Calculated properties

We ran r2SCAN+rVV10 shifted to the HSE06 gap on P₂Te₄O₁₃ in P2₁/c and found that its n∞ is 2.01, its optical dielectric constant is 4.03, its n at 589 nm is 2.06, its Δn (long-wavelength limit) is 0.055, its birefringence (λ = 589 nm) is 0.060 and its reciprocal dispersive power is 28.
When RbCeGeS₄ in P2₁/m is calculated with r2SCAN+rVV10 shifted to the HSE06 gap, the n∞ is 2.04, the optical dielectric constant is 4.17, the n at 589 nm is 2.09, the Δn (long-wavelength limit) is 0.072, the birefringence (λ = 589 nm) is 0.082 and the reciprocal dispersive power is 30.
We ran r2SCAN+rVV10 shifted to the HSE06 gap on BaYAuTe₂Se in Cmcm and found that its n∞ is 2.89, its optical dielectric constant is 8.38, its n at 589 nm is 3.37, its Δn (long-wavelength limit) is 0.028, its birefringence (λ = 589 nm) is 0.171 and its optical absorption edge at 1 μm⁻¹ (direct transitions only) is 1.97 eV.
When Sc₂(CN₂)₃ in C2/m is calculated with r2SCAN shifted to the HSE06 gap, the n∞ is 2.26, the optical dielectric constant is 5.13, the n at 589 nm is 2.37, the Δn (long-wavelength limit) is 0.930, the birefringence (λ = 589 nm) is 1.069 and the reciprocal dispersive power is 15.
When CsK₂Bi₂Br₉ in P321 is calculated with r2SCAN+rVV10 shifted to the HSE06 gap, the n∞ is 2.05, the optical dielectric constant is 4.22, the n at 589 nm is 2.19, the Δn (long-wavelength limit) is 0.025, the birefringence (λ = 589 nm) is 0.034 and the reciprocal dispersive power is 9.6.
We ran r2SCAN shifted to the HSE06 gap on PbSn(PO₄)₂ in P2₁/c and found that its n∞ is 1.78, its optical dielectric constant is 3.16, its n at 589 nm is 1.80, its Δn (long-wavelength limit) is 0.018, its birefringence (λ = 589 nm) is 0.019 and its reciprocal dispersive power is 47.
We ran r2SCAN+U+rVV10 shifted to the HSE06 gap on FeAl₂Br₈ in C2/m and found that its n∞ is 1.83, its optical dielectric constant is 3.36, its n at 589 nm is 1.87, its Δn (long-wavelength limit) is 0.057, its birefringence (λ = 589 nm) is 0.063 and its reciprocal dispersive power is 31.
We ran r2SCAN+rVV10 shifted to the HSE06 gap on C12H22B12Cl12N4 in P-1 and found that its n∞ is 1.73, its optical dielectric constant is 2.98, its n at 589 nm is 1.75, its Δn (long-wavelength limit) is 0.077, its birefringence (λ = 589 nm) is 0.083 and its reciprocal dispersive power is 41.
When K₂Eu(CO₃)₂ in R-3m is calculated with r2SCAN shifted to the HSE06 gap, the n∞ is 1.62, the optical dielectric constant is 2.64, the n at 589 nm is 1.66, the Δn (long-wavelength limit) is 0.139, the birefringence (λ = 589 nm) is 0.157 and the optical absorption edge at 1 μm⁻¹ (direct transitions only) is 2.92 eV.
We ran r2SCAN shifted to the HSE06 gap on K3EuV2O8 in P21/m and found that its n∞ is 1.80, its optical dielectric constant is 3.25, its n at 589 nm is 1.84, its Δn (long-wavelength limit) is 0.023, its birefringence (λ = 589 nm) is 0.033 and its reciprocal dispersive power is 30.
When NaCa₂SbO in P4/mmm is calculated with r2SCAN shifted to the HSE06 gap, the n∞ is 2.63, the optical dielectric constant is 6.92, the n at 589 nm is 2.88, the Δn (long-wavelength limit) is 0.271, the birefringence (λ = 589 nm) is 0.167 and the optical absorption edge at 1 μm⁻¹ (direct transitions only) is 1.38 eV.
When In2TiCl5 in Cm is calculated with r2SCAN+U+rVV10 shifted to the HSE06 gap, the n∞ is 1.95, the optical dielectric constant is 3.82, the n at 589 nm is 2.04, the Δn (long-wavelength limit) is 0.054, the birefringence (λ = 589 nm) is 0.065 and the optical absorption edge at 1 μm⁻¹ (direct transitions only) is 2.68 eV.
We ran r2SCAN shifted to the HSE06 gap+SOC on FrAtBr₂ in R-3m and found that its n∞ is 2.02, its optical dielectric constant is 4.10, its n at 589 nm is 2.14, its Δn (long-wavelength limit) is 0.631, its birefringence (λ = 589 nm) is 0.787 and its optical absorption edge at 1 μm⁻¹ (direct transitions only) is 2.61 eV.
We ran r2SCAN shifted to the HSE06 gap on KW₂O₅(AsO₄) in P2₁2₁2₁ and found that its n∞ is 1.96, its optical dielectric constant is 3.84, its n at 589 nm is 2.02, its Δn (long-wavelength limit) is 0.049, its birefringence (λ = 589 nm) is 0.054 and its reciprocal dispersive power is 22.
We ran r2SCAN+rVV10 shifted to the HSE06 gap on C₄H₇O₃N in Pc and found that its n∞ is 1.55, its optical dielectric constant is 2.42, its n at 589 nm is 1.57, its Δn (long-wavelength limit) is 0.124, its birefringence (λ = 589 nm) is 0.132 and its reciprocal dispersive power is 60.
We ran r2SCAN+U shifted to the HSE06 gap on CaV₄O₈ in Cm and found that its n∞ is 2.65, its optical dielectric constant is 7.02, its n at 589 nm is 2.36, its Δn (long-wavelength limit) is 0.155, its birefringence (λ = 589 nm) is 1.181 and its optical absorption edge at 1 μm⁻¹ (direct transitions only) is 1.46 eV.